## RbFeTeO6 in P312
r2SCAN+U results
net spin moment: 0.33 μB/atom